DFT results

We ran r2SCAN on rhombohedral Ni9TiZrY (R3m) and found that its mean atomic volume is 13.0 Å³/atom.
When a Bi-for-vanadium substitution (Bi(V)) in A15 NiV3 (1 in 24) is calculated with r2SCAN+SOC (remark: doubtful: it includes the strain energy of another functional's geometry), the substitution energy is 2.03 eV.
We ran PBEsol on a Li-for-Ag substitution (LiAg) (site 2 of 4) in tetragonal Al3Ag5 (I4mm) (20% Li) and found that its mean density of states in a window of roughly ±0.4 eV centred on EF is 0.257 states/eV per atom.
We ran HSE06 on ScZr4N (P-1) and found that its mean density of states in a window of roughly ±0.4 eV centred on EF is 0.644 states/eV per atom.
We ran MS0 on Ba3Hf3AsP5 (Cm) (remark: doubtful: it includes the strain energy of another functional's geometry) and found that its mixing enthalpy with respect to R-3m BaHfAs2 and R-3m BaHfP2 is 1.410 meV atom⁻¹.
When monoclinic CrTa3Ti4N6 (C2/m) is calculated with PET-OMat-S (machine-learned potential), the G_VRH is 144.7 GPa, the VRH-averaged elastic modulus E is 360.3 GPa, the maximum phonon frequency at Γ (simulation cell) is 687.3 cm⁻¹, the mixing enthalpy with respect to I4/mmm Ti2Cr2N3 and I4/mmm Ti2Ta2N3 is 10.18 meV atom⁻¹, the isotropic Poisson ratio (VRH) is 0.245 and the longitudinal sound velocity vl (polycrystalline) is 6.769 km/s.
When a neutral missing Ta atom (VTa) in tetragonal AuTaHf2 (P4/mmm) (32-atom cell, from the pure elements) is calculated with PET-OMAD-S (machine-learned potential) (remark: doubtful: it relaxed to a cell whose proportions differ from the given one's by over 8%), the defect formation energy is 1.47 eV.
We ran rVV10 on In substituting for Ta (site 1 of 2) in 6R-TaS2 (R3m) (1 in 8) and found that its mean density of states in a window of roughly ±0.4 eV centred on EF is 0.473 states/eV per atom.
When the (100) surface of CuHg2BS4 (I-4) (10.9 Å film) is calculated with r2SCAN, the ionization energy is 5.76 eV.
When the (110) surface of TaW4Ir5 (P4/mmm) (5.9 Å film) is calculated with PET-OMat-S (machine-learned potential), the surface energy is 3.20 J/m^2.
When C substituting for N (site 2 of 8) in In5Ga2AlN8 (P3m1) (1 in 24) is calculated with r2SCAN, the theoretical largest gap near EF is 0.310 eV and the theoretical energy separation between the highest filled and lowest empty states is 0.000 eV.
We ran SCAN+rVV10 on orthorhombic IrPTe (Pca21) (remark: doubtful: it includes the strain energy of another functional's geometry) and found that its E_form is -0.61 eV/atom.